Simulation summary

Within r²SCAN ΔSCF, Nb on Hf's site next to Sn on Hf's site in monoclinic HfO2 in P21/c (charge +1, atom: Nb with 7 O at 1.93 to 2.27 Å, part of the defect) (remark: such values missed their lab check, which had only other elements) is found to have a Nb 3d core-level binding energy shift relative to substitutional Nb on the Hf site in charge state +1 of -0.11 eV, an initial-state contribution to the Nb 3d core-level shift relative to substitutional Nb on the Hf site in charge state +1 of -0.12 eV and a final-state contribution to the Nb 3d core-level shift relative to Nb on the Hf site in charge state +1 of 0.01 eV.

Within PBEsol ΔSCF on r²SCAN geometries, Nb on Zr's site next to Sr on Zr's site in monoclinic ZrO2 in P21/c (charge -1, atom: Nb with 7 O at 1.84 to 2.26 Å, part of the defect) (remark: such values missed their lab check, which had only other elements) is found to have a Nb 3d core-level binding energy shift relative to substitutional Nb on the Zr site in charge state +1 of -0.49 eV.